According to DFT-r2SCAN, V₃WCr₂ [P4/mmm, tetragonal] has a V/N of 13.3 Å3/atom.

At the DFT-r2SCAN level, CuCoTe₄ [C2/m, monoclinic] shows a Te 5p orbital occupancy per atom of 4.2 and a Te 5p-band center vs. EF (occupied states) of -3.44 eV.

According to DFT-r2SCAN, Sc₂ZrInN [P4/mmm, tetragonal] has a real part of the dielectric function at 633 nm of 16 and an absorptive part ε2 of the complex permittivity for 633 nm light of 26.

At the r2SCAN + spin-orbit coupling level, YAgOSe [P4/nmm, tetragonal] shows a spin splitting of the valence band of 0.00 meV, a k-linear spin-splitting coefficient of the valence band of 0.00 eV Å, a spin-splitting energy ΔE (CB) of 0.00 meV and a linear spin-splitting coefficient of the conduction band of 0.00 eV Å.